DFT results

At the r²SCAN level, Ni_Co in BaCoGa₄ (space group Pmma, #51) (1 in 4) shows a ΔE_sub of -0.5 eV.

According to MVS, neutral V_Ba in BaPPd (space group P-6m2, #187) (24-atom cell) (remark: doubtful) has an electronic DOS in a window of about ±0.4 eV centered on the Fermi energy of 0.670 states/eV per atom.

At the HSEsol level, a (010)-cut slab of CuGe₂Sr₂ (about 9 Å thick (on the ordered crystal's own axes)) shows a theoretical electronic band gap of 0.0 eV.

At the vdW-DF-cx level, Ag₄CuMg₅ (space group P4/mmm, #123) (remark: doubtful) shows an electronic DOS in a window of about ±0.4 eV centered on the Fermi energy of 0.268 states/eV per atom.

At the AM05 level, Si₃W₅ (space group C2/c, #15) shows an electronic DOS in a window of about ±0.4 eV centered on the Fermi energy of 0.597 states/eV per atom.

According to r²SCAN, ordered Sc₆IrTe₀.₅Se₁.₅ (space group P-6, #174) has a volume per atom of 21 Å³/atom.

At the r2SCAN+SOC level, HfMgSb (space group P4/nmm, #129) shows an electronic DOS in a window of about ±0.2 eV centered on the Fermi energy of 0.298 states/eV per atom.

At the GGA-PBEsol level, Zr substituting for Ti (3-fold site) in Ti3C2Si (space group P63/mmc) (1 in 24) shows a ΔE_sub of 0.4 eV.

At the rMS-RPBEl level, neutral V_Zr (site 3 of 4) in HfN₆NbZr₄ (space group P3m1, #156) (36-atom cell) shows an electronic DOS in a window of about ±0.4 eV centered on the Fermi energy of 0.282 states/eV per atom.

According to GGA-PBEsol, LaSeTeTl (space group R3m, #160) has a lowest ω_opt(Γ) (< 0 if imaginary) of 45.16 1/cm.

According to TM, a (1 0 0) slab of H₄K₂Pt (space group P4₂/mnm, #136) (8.3 Å film) has an EA of 1.8 eV.

At the r²SCAN level, As substituting for Al in B2 CoAl (space group Pm-3m) (1 in 16) shows an electronic DOS in a window of about ±0.4 eV centered on the Fermi energy of 0.393 states/eV per atom, a degree of spin polarisation around E_F of 53.33 %, a total spin moment per cell of 4.675 μB and a max. atomic spin moment m_s of 0.416 μB.

At the LDA level, the (010) surface of InAu2SnBi (space group C2/m) (6.7 Å film) shows an electron work function of 4.4 eV.

At the GGA-PBEsol level, a (1 0 0) slab of ordered Cs₀.₂Rb₀.₈F (space group C2/m, #12) (17.4 Å film) shows an ionization energy of 5.2 eV.

According to GGA-PBEsol, Ge₆Nb₂Ta (space group C222, #21) has a formation enthalpy of -0.4 eV atom⁻¹.

According to GGA-PBEsol, a (1 0 0) slab of B19 MoRh (space group Pmma, #51) (6.6 Å film) has an electron work function of 4.9 eV.

At the r2SCAN+D3(BJ)-ATM level, neutral V_O (site 3 of 4) in Lu₂O₇Si₂ (space group P2₁/c, #14) (44-atom cell, from the pure elements) (remark: doubtful: it includes the strain energy of another functional's geometry) shows a defect formation enthalpy ΔH_f of 6.5 eV.

According to HSE, a (1 1 0) slab of IK₂O₆Y (space group Fm-3m, #225) (5.8 Å film) has an EA of 2.9 eV.

At the r²SCAN level, Mg substituting for In in Sc3Zn2In (space group P4/mmm) (11.1% Mg) shows an a-axis length of 3.342 Å, a lattice parameter c of 10.60 Å, a ⟨d⟩ from the doped site to its 14 NNs of 3.223 Å and a relative change in volume per atom of 0.117 %.

According to r²SCAN, ordered Mg₀.₃₇₅Zn₀.₆₂₅O (space group Pm, #6) has a theoretical electronic band gap of 2.0 eV.

At the GGA-PBEsol level, BiGa₂Sn₂ (space group I4/mmm, #139) shows a bulk modulus K of 55 GPa.

According to r2SCAN+rVV10, Cl₆CsInV (space group P312, #149) (remark: not the ground state) has a volume per atom of 31 Å³/atom.

According to rVV10, a two-dimensional crystal of BiInS (space group C2/m, #12) (3 layers) has a cleaving energy of 0.4 J/m2.

At the GGA-PBEsol level, chalcopyrite As₂CdSn shows an a-axis length of 6.117 Å and a lattice parameter c of 11.96 Å. Measurements on As2CdSn (I-42d) find a = 6.092 Å (chalcopyrite, X-ray diffraction).